Computed values

Crystal; Case; Method; Remark; Change in the vacuum energy level from the adsorbate-free to the adsorbate-covered surface [eV]
hydroxyl-covered monoclinic ZrO2(-111) with a bridging OH density of 4.5 × 10¹⁴ cm⁻²; reacted SiH2I2 (split into SiH2 (on O and Zr), I (on Zr) and I (with no bond to the surface)), adsorbed at an areal density of 0.75/nm²; r2SCAN on r2SCAN+rVV10 geometries; other products may be lower; 1.29
clean Si(100)-p(2×2) with buckled dimers; intact adsorbed SO2, adsorbed at an areal density of 0.85/nm²; r2SCAN on r2SCAN+rVV10 geometries; -; 0.16
bare AlN(10-10); intact adsorbed HfCl4, coverage 1.08 per nm²; r2SCAN on r2SCAN+rVV10 geometries; -; 0.25
a-Al2O3 functionalized with OH at 7.2 groups/nm²; intact adsorbed BF3, adsorbed at an areal density of 0.90/nm²; r2SCAN on r2SCAN+rVV10 geometries; "one small patch, and a learned potential made the glass; the surface is metastable, as it has a lower form; a bond of the surface opens"; 0.31
α-quartz SiO2(0001) with 9.7 geminal silanols per nm²; reacted CF2 (turned into CHF2O (with OH from the slab, on Si)), coverage 0.70 per nm²; r2SCAN on r2SCAN+rVV10 geometries; other products may be lower; 0.25
OH-terminated m-HfO2(-111) (terminal OH: 2.3 nm⁻², bridging OH: 2.3 nm⁻²); intact adsorbed TiCl4, adsorbed at an areal density of 0.76/nm²; r2SCAN on r2SCAN+rVV10 geometries; a bond of the surface opens; 0.46
OH- and NH-covered beta-phase Si3N4(0001) (6.0 and 6.0 per nm², respectively); reacted F2 (split into HF (with H from the slab, with no bond to the surface) and F (on N)), adsorbed at an areal density of 0.67/nm²; r2SCAN on r2SCAN+rVV10 geometries; "the surface is metastable, as it has a lower form; other products may be lower"; 0.26
ZnO(0001) (wurtzite, hydroxylated, 5.6 bridging OH/nm²); reacted AlMe2Cl (split into C2H6Al (on O) and Cl (on Zn)), adsorbed at an areal density of 0.92/nm²; r2SCAN on r2SCAN+rVV10 geometries; "the slab has an unscreened polarization field; other products may be lower"; 1.82
a-InGaZnO4 functionalized with OH at 6.9 groups/nm²; intact adsorbed Ru(EtCp)2, adsorbed at an areal density of 0.86/nm²; r2SCAN on r2SCAN+rVV10 geometries; "one small patch, and a learned potential made the glass; the surface is metastable, as it has a lower form"; -0.39
Si0.5Ge0.5(100)-(2×1), with one H on each dimer atom; adsorbed product of the step Si-H* + SiH2Cl2 → Si-SiH2Cl* + HCl, coverage 0.82 per nm²; r2SCAN on r2SCAN+rVV10 geometries; "one random arrangement of the alloy; the product may have lower forms"; 0.21